* Co₂CuFeGe₈La₄ [#8], -4.5% biaxial strain in the (001) plane: PET-OMAD-S (machine-learned potential) strain energy per atom 32.12 meV atom⁻¹, mean in-plane stress (negative in compression) -6.303 GPa
* Mg₄O₁₆Te₃W [#5], -3% biaxial strain in the (001) plane, other dimensions held: hybrid DFT (HSE06) (remark: doubtful: two programs disagree under PBEsol) strain energy per atom 22.77 meV atom⁻¹
* Pt₂Si [#189], +4.5% shear strain between [1-100] and [0001]: PET-OMat-S (machine-learned potential) strain energy per atom 7.082 meV atom⁻¹, shear component of the stress tensor 3.328 GPa
* Mo₃Te₈W [#44], -0.8% uniaxial strain along [100]: rev-vdW-DF2 strain energy per atom 0.653 meV atom⁻¹, uniaxial normal stress (compression negative) -0.987 GPa
* AsO₆SbU, two-dimensional (2D) nanosheet, +2% biaxial strain in its plane: DFT (PBEsol) strain energy per atom 3.941 meV atom⁻¹, mean in-plane 2D stress (positive = tensile) 1.249 N/m
* C₄Nb₂Ti₃ [#12], -2.4% biaxial strain in the (010) plane: PET-OMat-S (machine-learned potential) strain energy per atom 20.65 meV atom⁻¹, mean in-plane stress (negative in compression) -12.10 GPa
* Mg₂PbTe₄Zn [#6], +1.5% uniaxial strain along [100], other dimensions held: PET-MAD-S 1.6 (machine-learned potential) strain energy per atom 0.952 meV atom⁻¹, uniaxial normal stress (compression negative) 0.596 GPa
* Sn2Ge5Se3Te4 [Cm], +3% biaxial strain in the (100) plane: DFT (PBEsol) strain energy per atom 13.72 meV atom⁻¹, mean in-plane stress (negative in compression) 2.639 GPa
* PTa [#109], -2% uniaxial strain along [001]: DFT-LDA strain energy per atom 4.603 meV atom⁻¹, uniaxial normal stress (compression negative) -4.556 GPa
* Ca₆O₂SiSn [#123], +2.4% biaxial strain in the (110) plane: DFT (r2SCAN) strain energy per atom 10.01 meV atom⁻¹, mean in-plane stress (negative in compression) 3.034 GPa
* L12 Pt₃V, +1% biaxial strain in the (001) plane: CHGNet 0.3.0 (machine-learned potential) strain energy per atom 1.024 meV atom⁻¹, mean in-plane stress (negative in compression) 1.084 GPa
* AlIn₆Sb₇ [#160], +2% uniaxial strain along [0001]: DFT (r2SCAN) strain energy per atom 3.182 meV atom⁻¹, uniaxial normal stress (compression negative) 1.501 GPa
* In4Ga2AlAs7 [C2], -0.8% biaxial strain in the (001) plane: MACE-MPA-0 (machine-learned potential) strain energy per atom 0.929 meV atom⁻¹, mean in-plane stress (negative in compression) -0.690 GPa
* In₆O₁₂W [#148], -1.5% biaxial strain in the (11-20) plane: DFT (PBEsol) strain energy per atom 4.675 meV atom⁻¹, mean in-plane stress (negative in compression) -3.818 GPa
* rutile GeO₂ [#136], +0.5% uniaxial strain along [100]: rigid-ion Morse (force field) strain energy per atom 0.244 meV atom⁻¹, uniaxial normal stress (compression negative) 1.659 GPa
* AlSe, two-dimensional (2D) nanosheet, -1% biaxial strain in its plane: MACE-MPA-0 (machine-learned potential) strain energy per atom 1.668 meV atom⁻¹, mean in-plane 2D stress (positive = tensile) -0.912 N/m